Within r²SCAN, BaSF (space group C2/m, No. 12) is found to have a mean electron mass of 2.20 electron masses. Tl2CdGeBr6 (space group R3) was studied in r²SCAN+rVV10, where its mean electron mass equals 0.37 electron masses. Within r²SCAN+U, Cs₄FeO₄ (space group P2₁/c, No. 14) is found to have a mean electron mass of 30.00 electron masses. Rb2CuBr7 (space group I4/mmm) was studied in r²SCAN+rVV10, where its mean electron mass equals 0.25 electron masses. Within r²SCAN, 2H-LiTaS₂ is found to have a mean electron mass of 0.54 electron masses. Within r²SCAN, Nd₂Te₄O₁₁ (space group C2/c, No. 15) is found to have a mean electron mass of 2.00 electron masses. Within r²SCAN+rVV10, Rb₆H₂ICl₃ (space group C2/m, No. 12) is found to have a mean electron mass of 0.87 electron masses. MgTi₁₁O₂₀ (space group Pm, No. 6) was studied in r²SCAN+U, where its mean electron mass equals 21.00 electron masses. Within r²SCAN+rVV10, CaAu₂GeSe₄ (space group I222, No. 23) is found to have a mean electron mass of 0.44 electron masses. Within r²SCAN, CsLiMnS₂ (space group I4̄m2, No. 119) is found to have a mean electron mass of 1.90 electron masses. Na₂CaMgSb₂ (space group Pmc2₁, No. 26) was studied in r²SCAN+rVV10, where its mean electron mass equals 0.69 electron masses. Within r²SCAN, La₂Si₂O₇ (lanthanum disilicate) (space group C2/m, No. 12) is found to have a mean electron mass of 0.73 electron masses. Ra(PF₆)₂ (space group P1, No. 1) was studied in r²SCAN+rVV10, where its mean electron mass equals 0.64 electron masses. Within r²SCAN, trirutile zinc tantalate is found to have a mean electron mass of 1.90 electron masses. Zn2MnTaO6 (space group P1) was studied in r²SCAN+U, where its mean electron mass equals 1.20 electron masses. CsKTl₂F₄ (space group P2/m, No. 10) was studied in r²SCAN, where its mean electron mass equals 0.63 electron masses. Within r²SCAN, KCu(HSeO₃)₂Br (space group P2/c, No. 13) is found to have a mean electron mass of 19.00 electron masses. hieratite (potassium hexafluorosilicate) was studied in r²SCAN, where its mean electron mass equals 0.57 electron masses. Within r²SCAN+rVV10, C10H12N2O10Zn2 (space group P21/c) is found to have a mean electron mass of 46.00 electron masses. ScUBr₆ (space group C2/m, No. 12) was studied in r²SCAN+rVV10, where its mean electron mass equals 2.00 electron masses. Within r²SCAN, Rb2MnH5 (space group P4/mmm) is found to have a mean electron mass of 1.10 electron masses. Within r²SCAN+rVV10, Na₃USn₂Se₆ (space group C2/m, No. 12) is found to have a mean electron mass of 12.00 electron masses. Li₂TlF₅ (space group Cmcm, No. 63) was studied in r²SCAN, where its mean electron mass equals 0.84 electron masses. Ca2PaP3 (space group C2/m) was studied in r²SCAN, where its mean electron mass equals 0.75 electron masses. C₁₆H₁₅NO₃S (space group P1̄, No. 2) was studied in r²SCAN+rVV10, where its mean electron mass equals 19.00 electron masses. Within r²SCAN, Cu3NbTe2S2 (space group Cmm2) is found to have a mean electron mass of 1.10 electron masses. C7H6FNS (space group P-1) was studied in r²SCAN+rVV10, where its mean electron mass equals 5.80 electron masses. Na₄CmO₄ (space group C2/m, No. 12) was studied in r²SCAN, where its mean electron mass equals 4.30 electron masses. Within r²SCAN, CsUNbO₆ (space group P2₁/c, No. 14) is found to have a mean electron mass of 32.00 electron masses. Sc3CrS6 (space group R-3) was studied in r²SCAN, where its mean electron mass equals 1.30 electron masses. Within r²SCAN+U+rVV10, Rb₃NaMn₂Cl₈ (space group P3̄m1, No. 164) is found to have a mean electron mass of 0.59 electron masses. Within r²SCAN+rVV10, Na₃Nd₃ZrSe₈ (space group R3̄m, No. 166) is found to have a mean electron mass of 0.63 electron masses.